1. orthorhombic CaH2, Sc on the Ca site, 1 out of 8: DFT (PBEsol) (remark: doubtful: it includes the strain energy of another functional's geometry) substitution energy 0.83 eV
2. Cd4 Hg1 Te5 (space group Cm), Sb on the Cd site (site 4 of 4), 1 out of 12: DFT (PBE) unit cell dimension a 8.213 Å, cell parameter along the b axis 4.697 Å, unit-cell parameter c 19.49 Å, doped-site bond distance d_avg, averaged over the 4 nearest neighbours 3.055 Å, change in cell volume per atom 2.027 %
3. ZrTiP2Cl2 (space group Pm), sheet, 1 layer: hybrid DFT (HSE06) calculated band gap Eg 2.46 eV
4. Br1 P1 Zn2 (space group R3m), freestanding sheet, 1-layer-thick film: DFT (LDA) calculated band gap Eg 0.25 eV